Calculated properties

r2SCAN+rVV10 gives HfZrON glass (27.8 at.% Hf, 7.9 at.% Zr, 50.2 at.% O and 14.1 at.% N) (remark: a learned potential made the glass) a density of 8.887 g/cm³, a Young's modulus of 149 GPa, a mean coordination of the cations of 6.22, a mean bond length of 2.129 Å and a formation energy of -3.24 eV/atom.
r2SCAN+rVV10 predicts that yttrium strontium oxide glass (Sr/(Y+Sr) = 0.24) (remark: a learned potential made the glass) has a density of 4.864 g/cm³, a Young's modulus of 86.7 GPa, a mean coordination of the cations of 5.77, a mean bond length of 2.327 Å and a formation energy of -3.62 eV/atom.
a learned potential predicts that silicon lanthanum magnesium oxide glass (La/(Si+La+Mg) = 0.15, Mg/(Si+La+Mg) = 0.06) has a density of 2.879 g/cm³, a number density of 66.80 atoms/nm³ and a mean coordination of the cations of 4.414.
r2SCAN+rVV10 predicts that Ge–As–Se glass (39 at.% Ge, 24 at.% As and 37 at.% Se) (remark: a learned potential made the glass) has a density of 4.802 g/cm³, a Young's modulus of 35.6 GPa, a mean coordination of 3.03, a mean bond length of 2.456 Å and a formation energy of -0.0602 eV/atom.
r2SCAN+rVV10 gives amorphous As43Ge22Se26Te9 (remark: a learned potential made the glass) a density of 4.790 g/cm³, a Young's modulus of 24.8 GPa, a mean coordination of 2.87, a mean bond length of 2.478 Å and a formation energy of -0.00488 eV/atom.
r2SCAN+rVV10 predicts that silicon calcium oxide glass (Ca/(Si+Ca) = 0.15) (remark: a learned potential made the glass) has a density of 2.383 g/cm³, a Young's modulus of 65.7 GPa, a mean coordination of the cations of 4.25, a mean bond length of 1.785 Å and a formation energy of -3.03 eV/atom.
r²SCAN gives non-crystalline Ni–Ta–P (56 at.% Ni, 28 at.% Ta and 16 at.% P) (remark: a learned potential made the glass) a density of 11.53 g/cm³, a mean coordination of 11.8, a mean bond length of 2.603 Å and a formation energy of -0.361 eV/atom.
r2SCAN+rVV10 predicts that amorphous Al77Mg23 oxide (remark: a learned potential made the glass) has a density of 3.045 g/cm³, a Young's modulus of 137 GPa, a mean coordination of the cations of 4.47, a mean bond length of 1.846 Å and a formation energy of -3.17 eV/atom.
r2SCAN+rVV10 predicts that Ge–Sb–Te–Se glass (15 at.% Ge, 10 at.% Sb, 24 at.% Te and 51 at.% Se) (remark: a learned potential made the glass) has a density of 4.836 g/cm³, a Young's modulus of 17.1 GPa, a mean coordination of 2.45, a mean bond length of 2.535 Å and a formation energy of -0.101 eV/atom.
r²SCAN predicts that non-crystalline Ni–Co–Al–P (42 at.% Ni, 20 at.% Co, 14 at.% Al and 24 at.% P) (remark: a learned potential made the glass) has a density of 6.984 g/cm³, a mean coordination of 11.4, a mean bond length of 2.487 Å and a formation energy of -0.389 eV/atom.
r2SCAN+rVV10 predicts that hafnium scandium oxide glass (Sc/(Hf+Sc) = 0.43) (remark: a learned potential made the glass) has a density of 7.396 g/cm³, a Young's modulus of 154 GPa, a mean coordination of the cations of 6.30, a mean bond length of 2.114 Å and a formation energy of -3.77 eV/atom.
r2SCAN+rVV10 predicts that AlBON glass (28.8 at.% Al, 15.5 at.% B, 34 at.% O and 21.7 at.% N) (remark: a learned potential made the glass) has a density of 2.762 g/cm³, a Young's modulus of 151 GPa, a mean coordination of the cations of 3.87, a mean bond length of 1.728 Å and a formation energy of -2.22 eV/atom.